[PET-MAD-S 1.6 (machine-learned potential)] cubic AuGa2 in Fm-3m, no. 225: G_Hill = 18.90 GPa, polycrystalline Young's modulus (Hill) = 52.91 GPa, elastic stiffness constant C11 = 102.2 GPa, elastic stiffness constant C12 = 80.71 GPa, elastic stiffness constant C44 = 27.59 GPa, ν_VRH = 0.400
[PET-MAD-S 1.6 (machine-learned potential)] cubic Ti4PdPt3Sn4 in P-43m, no. 215: G_Hill = 55.80 GPa, polycrystalline Young's modulus (Hill) = 146.8 GPa, elastic stiffness constant C11 = 196.9 GPa, elastic stiffness constant C12 = 100.1 GPa, elastic stiffness constant C44 = 61.38 GPa, ν_VRH = 0.315
[PET-MAD-S 1.6 (machine-learned potential)] monoclinic PbGe4Se2Te3 in Cm, no. 8: G_Hill = 19.31 GPa, polycrystalline Young's modulus (Hill) = 47.07 GPa, ν_VRH = 0.219, longitudinal wave velocity of the polycrystalline aggregate = 2.946 km/s, speed of sound (shear waves, polycrystal) = 1.767 km/s, Θ_D (elastic) = 191.9 K
[SevenNet-0 (machine-learned potential)] rhombohedral Mg2ZrGeO6 in R3, no. 146: G_Hill = 69.87 GPa, polycrystalline Young's modulus (Hill) = 179.5 GPa, elastic stiffness constant C11 = 270.8 GPa, elastic stiffness constant C12 = 121.1 GPa, elastic stiffness constant C13 = 74.66 GPa, elastic stiffness constant C33 = 195.5 GPa
[MACE-MPA-0 (machine-learned potential)] AgCuIn in I4mm: G_Hill = 15.87 GPa, polycrystalline Young's modulus (Hill) = 44.67 GPa, elastic stiffness constant C11 = 82.91 GPa, elastic stiffness constant C12 = 77.67 GPa, elastic stiffness constant C13 = 77.27 GPa, elastic stiffness constant C33 = 102.5 GPa
[EAM (force field)] rhombohedral FeCo2Au4 in R-3m, no. 166: G_Hill = 43.97 GPa, polycrystalline Young's modulus (Hill) = 121.4 GPa, elastic stiffness constant C11 = 249.4 GPa, elastic stiffness constant C12 = 143.8 GPa, elastic stiffness constant C13 = 122.5 GPa, elastic stiffness constant C33 = 242.7 GPa
[MACE-MPA-0 (machine-learned potential)] tetragonal AlAsO4 in I-4, no. 82, at the lattice parameters of AlPO4: G_Hill = 17.16 GPa, polycrystalline Young's modulus (Hill) = 41.46 GPa, elastic stiffness constant C11 = 58.75 GPa, elastic stiffness constant C12 = -9.95 GPa, elastic stiffness constant C13 = 18.84 GPa, elastic stiffness constant C33 = 42.58 GPa
[SevenNet-0 (machine-learned potential)] orthorhombic ordered NiGe0.5Si0.5 in Pmc2_1, no. 26: G_Hill = 35.46 GPa, polycrystalline Young's modulus (Hill) = 98.53 GPa